Computed values

At the ωB97M-V without VV10//ωB97X-D3(BJ) level, gaseous TeMePh (name: methyl(phenyl)tellurium) shows a dipole moment of 1.05 D.
According to rev-vdW-DF2, gaseous Gd(C9H19N2)(C5Me5)2 (C9H19N2 has SMILES CCC(=NC(C)C)[N-]C(C)C) (from the P21/c crystal, 4 f.u. per primitive cell, hypothetical, assumed isostructural with the Y analogue) has a dipole moment of 1.62 D, an average Gd–N bond length of 2.390 angstrom and an average Gd–C bond length of 2.717 angstrom.
At the ωB97M-V without VV10//ωB97X-D3(BJ) level, gaseous Hf(SiH3)(NMe2)3 (name: tris(dimethylamido)(silyl)hafnium) shows a dipole moment of 3.82 D.
According to ωB97X-D3(BJ), gaseous W(SiCl3)Br4 has a dipole moment of 2.47 D.
At the ωB97X-D3(BJ) level, gaseous Ti(CH3O)3Br shows a dipole moment of 4.31 D.
According to rev-vdW-DF2, gaseous W(C14H25N2)2O2 (C14H25N2 has SMILES CC(=NC1CCCCC1)[N-]C1CCCCC1) (from the crystal with space group Pna21, 4 formula units per primitive cell, hypothetical packing copied from the Mo analogue) has a dipole moment of 4.95 D, an average W–O bond length of 1.746 angstrom and an average W–N bond length of 2.208 angstrom.
At the rev-vdW-DF2 level, gaseous Sr(hmds)2(tmeda) (from the crystal with space group C2/c, 2 formula units per primitive cell) shows a dipole moment of 8.54 D and an average Sr–N bond length of 2.604 angstrom.
At the ωB97M-V without VV10//ωB97X-D3(BJ) level, gaseous NbO(OH)(OiPr)2 (name: hydroxodiisopropoxooxoniobium) shows a dipole moment of 0.88 D.
At the ωB97X-D3(BJ) level, gaseous Rh(CH3O)(chd) (chd: 1,3-cyclohexadiene) shows a dipole moment of 2.86 D.
At the ωB97X-D3(BJ) level, gaseous Sn(CH3)3I shows a dipole moment of 3.16 D.